At the r2SCAN level, the (001) surface of tetragonal intermetallic Ta2W (I4/mmm) (19.5 Å film) shows a mean nearest-neighbor separation of 2.755 Å, a slab thickness between the outermost nuclei of 17.67 Å and a minimum distance between any two atoms of 2.695 Å. At the LDA level, hexagonal yttrium manganese arsenide Y6MnAs2 (P-62m) shows a calculated bandgap energy of 0.0 eV. At the HSE03 level, the Mg_{La}[0] defect in tetragonal intermetallic MgLa2Sn9 (P4/mmm) (24-atom cell) shows a DOS within ~0.4 eV of EF of 0.429 states/eV per atom. At the rev-vdW-DF2 level, the Se_{Pt}[0] defect (site 2 of 5) in trigonal ordered PtS0.8Se1.2 (P3m1) (60-atom cell, from the pure elements) (remark: doubtful: it includes the strain energy of another functional's geometry) shows a ΔEf of 1.6 eV. At the PBEsol level, a neutral In vacancy (next to 4 Au, 3 Sb and 3 Sn) in Au4In3SnSb4 (Cm) (36-atom cell) shows a DOS within ~0.4 eV of EF of 0.375 states/eV per atom. According to PBEsol, a neutral As vacancy (site 1 of 2) in Ga6AlP5As2 (Cm) (42-atom cell) (remark: doubtful) has a total spin moment ms of the cell of 0.193 Bohr magnetons and a maximum site-projected spin moment of 0.027 Bohr magnetons. At the r2SCAN level, the (100) surface of tetragonal plutonium manganese silicide PuMn2Si2 (I4/mmm) (3.8 Å film) (remark: doubtful) shows a calculated bandgap energy of 0.0 eV. At the LDA level, the (101) surface of Mg2Sc2Zr (I4/mmm) (9.5 Å film) shows a DOS within ~0.2 eV of EF of 1.067 states/eV per atom. According to HSE06, a 2D sheet of ZrSeTe (remark: doubtful) has an EA of 4.7 eV. At the r2SCAN level, the Te_{Pd}[0] defect (6-fold site) in tetragonal Pd7MgAs2Te2 (I4/mmm) (24-atom cell) shows a DOS within ~0.4 eV of EF of 0.381 states/eV per atom. According to r2SCAN, the (10-10) surface of Hf2TiAl3 (P63/mmc) (4.6 Å film) has a WF of 3.9 eV. According to AM05, the Te_{i}[0] defect in tetragonal ordered ZnSe0.75Te0.25 (I-42m) (32-atom cell, from the pure elements) (remark: doubtful: it includes the strain energy of another functional's geometry) has a ΔEf of 2.6 eV.